DFT results

1. Cs₂HfPAs (Immm): PBE D(E) averaged from about 0.2 eV below to about 0.2 eV above E_F 1.089 states/eV per atom